DFT results

When the removal of one surface atom as SiF4(g) on H-saturated 4H-SiC(0001) (one H on each topmost Si) after 6.1 HF/nm² of adsorption (0.98 nm² cell) is calculated with HSE06//r2SCAN+rVV10 (remark: not checked against measurements; a rebuilt layer, which a real surface needn't reach; an upper bound; on the hexagonally stacked one of this polytype's two terraces), the removal energy at the easiest site found, with any ligands taken from the surface is 2.49 eV.
When the removal of one surface atom as RuCl4(g) on initially clean Ru(10$\bar{1}$0) after adsorption of 13.1 Cl atoms per nm² (0.92 nm² cell) is calculated with r2SCAN+rVV10 (remark: not checked against measurements; a rebuilt layer, which a real surface needn't reach; an upper bound; r2SCAN+rVV10's magnetism here may be an artefact), the removal energy at the easiest site found, with any ligands taken from the surface is 0.91 eV.
We ran rev-vdW-DF2//r2SCAN+rVV10 on the removal of one surface atom as GaCl3(g) on initially bare GaAs(110), after adsorbing 17.7 Cl per nm² (1.35 nm² cell) (remark: not checked against measurements; a rebuilt layer, which a real surface needn't reach; an upper bound) and found that its removal energy at the easiest site found, with any ligands taken from the surface is 0.71 eV.
We ran r2SCAN+rVV10 on the removal of one surface atom as MoBr4(g) on initially clean Mo(100) after adsorption of 10.1 Br atoms per nm² (0.79 nm² cell) (remark: not checked against measurements; an upper bound; r2SCAN+rVV10's magnetism here may be an artefact) and found that its removal energy at the easiest site found, with any ligands taken from the surface is 5.57 eV.
We ran r2SCAN+rVV10 on the removal of one surface atom as NH3(g) on GaN(10-10), with one OH on each top Ga and one H on each top N, after adsorbing 8.1 HF per nm² (0.99 nm² cell) (remark: not checked against measurements; a rebuilt layer, which a real surface needn't reach; an upper bound) and found that its removal energy at the easiest site found, with any ligands taken from the surface is 1.58 eV.
We ran RPBE//r2SCAN+rVV10 on the removal of one surface atom as ZrO2(g) on ZrN(100), initially unterminated, after 7.2 N/nm² were exchanged for 2 O each (0.84 nm² cell) (remark: not checked against measurements; a rebuilt layer, which a real surface needn't reach; an upper bound) and found that its removal energy at the easiest site found, with any ligands taken from the surface is 6.46 eV.
We ran HSE06//r2SCAN+rVV10 on the removal of one surface atom as InBr3(g) on Br-covered InP(110) at a coverage of 12.2 Br atoms/nm², starting from the clean surface (1.47 nm² cell) (remark: not checked against measurements; a rebuilt layer, which a real surface needn't reach; an upper bound) and found that its removal energy at the easiest site found, with any ligands taken from the surface is 0.83 eV.
We ran r2SCAN+rVV10 on the removal of one surface atom as LaF3(g) on initially bare hexagonal La2O3(0001), after adsorbing 3.3 HF per nm² (1.20 nm² cell) (remark: not checked against measurements; a rebuilt layer, which a real surface needn't reach; an upper bound) and found that its removal energy at the easiest site found, with any ligands taken from the surface is 8.93 eV.
We ran r2SCAN+rVV10 on the removal of one surface atom as SiF4(g) on reconstructed α-cristobalite SiO$_2$(101) with NH$_2$, after replacing 4.9 NH$_2$ per nm² by F (1.63 nm² cell) (remark: not checked against measurements; a rebuilt layer, which a real surface needn't reach; an upper bound; the surface is metastable, as it has a lower form) and found that its removal energy at the easiest site found, with any ligands taken from the surface is 7.99 eV.
We ran RPBE//r2SCAN+rVV10 on the removal of one surface atom as HfF(g) on F-covered HfN(100) at a coverage of 9.8 F atoms/nm², starting from the clean surface (0.81 nm² cell) (remark: not checked against measurements; a rebuilt layer, which a real surface needn't reach; an upper bound; r2SCAN+rVV10's magnetism here may be an artefact) and found that its removal energy at the easiest site found, with any ligands taken from the surface is 6.28 eV.
We ran rev-vdW-DF2//r2SCAN+rVV10 on the removal of one surface atom as Nb(g) on clean (100) surface of NbN (0.78 nm² cell) (remark: not checked against measurements; an upper bound) and found that its removal energy at the easiest site found, with any ligands taken from the surface is 9.38 eV.
We ran r2SCAN+rVV10 on the removal of one surface atom as IrO3(g) on initially clean Ir(111) after adsorption of 11.8 O atoms per nm² (0.76 nm² cell) (remark: not checked against measurements; a rebuilt layer, which a real surface needn't reach; an upper bound) and found that its removal energy at the easiest site found, with any ligands taken from the surface is 4.18 eV.
We ran r2SCAN+rVV10 on the removal of one surface atom as NH3(g) on AlN(0001), with NH2 on three in four of the top Al atoms and NH3 on the rest, after adsorbing 1.0 HCl per nm² (1.00 nm² cell) (remark: not checked against measurements; a rebuilt layer, which a real surface needn't reach; an upper bound; the polar slab has an unscreened field) and found that its removal energy at the easiest site found, with any ligands taken from the surface is 2.02 eV.
When the removal of one surface atom as AlF3(g) on initially bare α-Al2O3(1-102), after replacing 1.6 O per nm² by 2 F each (1.22 nm² cell) is calculated with HSE06//r2SCAN+rVV10 (remark: not checked against measurements; a rebuilt layer, which a real surface needn't reach; an upper bound), the removal energy at the easiest site found, with any ligands taken from the surface is 6.30 eV.
We ran RPBE//r2SCAN+rVV10 on the removal of one surface atom as Rh(g) on initially clean Rh(111) after adsorption of 16.1 N atoms per nm² (0.75 nm² cell) (remark: not checked against measurements; a rebuilt layer, which a real surface needn't reach; an upper bound; r2SCAN+rVV10's magnetism here may be an artefact) and found that its removal energy at the easiest site found, with any ligands taken from the surface is 5.33 eV.
When the removal of one surface atom as SiF4(g) on Si(111)-F surface with 5.2 nm⁻² of additional adsorbed F on top of one F per top Si atom (1.15 nm² cell) is calculated with r2SCAN+rVV10 (remark: not checked against measurements; a rebuilt layer, which a real surface needn't reach; an upper bound), the removal energy at the easiest site found, with any ligands taken from the surface is 2.00 eV.
When the removal of one surface atom as Nb(g) on initially clean Nb(110) after adsorption of 3.3 N atoms per nm² (0.92 nm² cell) is calculated with RPBE//r2SCAN+rVV10 (remark: not checked against measurements; an upper bound), the removal energy at the easiest site found, with any ligands taken from the surface is 7.40 eV.
When the removal of one surface atom as SiO(g) on Si$_{0.5}$Ge$_{0.5}$(100) p(2×2) buckled-dimer surface with 1.6 O atoms nm⁻² adsorbed on the initially clean surface (1.23 nm² cell) is calculated with r2SCAN+rVV10 (remark: not checked against measurements; a rebuilt layer, which a real surface needn't reach; an upper bound; one random arrangement of the alloy), the removal energy at the easiest site found, with any ligands taken from the surface is 4.50 eV.
When the removal of one surface atom as ZrF4(g) on (001) surface of hydroxylated monoclinic ZrO$_2$, 7.5 bridging OH groups per nm², following adsorption of 5.6 HF per nm² (1.07 nm² cell) is calculated with HSE06//r2SCAN+rVV10 (remark: not checked against measurements; a lower structure may exist; a rebuilt layer, which a real surface needn't reach; an upper bound), the removal energy at the easiest site found, with any ligands taken from the surface is 5.39 eV.
We ran RPBE//r2SCAN+rVV10 on the removal of one surface atom as AuI(g) on initially bare Au(100), after adsorbing 5.9 I per nm² (1.34 nm² cell) (remark: not checked against measurements; an upper bound) and found that its removal energy at the easiest site found, with any ligands taken from the surface is 1.30 eV.
We ran r2SCAN+rVV10 on the removal of one surface atom as NH3(g) on β-Si$_3$N$_4$(0001) precovered with 6.0 F nm⁻² and 6.0 NH nm⁻², with a further 4.0 HF nm⁻² adsorbed (1.50 nm² cell) (remark: not checked against measurements; a rebuilt layer, which a real surface needn't reach; an upper bound) and found that its removal energy at the easiest site found, with any ligands taken from the surface is 0.92 eV.
When the removal of one surface atom as H2O(g) on previously adsorbate-free (110) face of rutile-structure GeO$_2$ loaded with 1.9 HF per square nanometer (1.07 nm² cell) is calculated with RPBE//r2SCAN+rVV10 (remark: not checked against measurements; an upper bound; sensitive to the slab's thickness), the removal energy at the easiest site found, with any ligands taken from the surface is 2.85 eV.
When the removal of one surface atom as TiCl4(g) on TiO$_2$(001) (anatase, initially bare) after HCl adsorption to a surface coverage of 7.0 per square nanometer (1.28 nm² cell) is calculated with RPBE//r2SCAN+rVV10 (remark: not checked against measurements; a rebuilt layer, which a real surface needn't reach; an upper bound; the starting surface has a lower form), the removal energy at the easiest site found, with any ligands taken from the surface is 0.61 eV.
When the removal of one surface atom as GeH2(g) on Ge(110), with one H on each top Ge atom, after adsorbing 4.4 H per nm² (1.36 nm² cell) is calculated with HSE06//r2SCAN+rVV10 (remark: not checked against measurements; a rebuilt layer, which a real surface needn't reach; an upper bound), the removal energy at the easiest site found, with any ligands taken from the surface is 1.96 eV.